First-principles data

Q: What does PET-MAD-S 1.6 (machine-learned potential) give for WIr3O8 (C2/m)?
A: The arithmetic mean of the Voigt and Reuss shear moduli is 102.7 GPa and the E$_{Hill}$ is 268.7 GPa.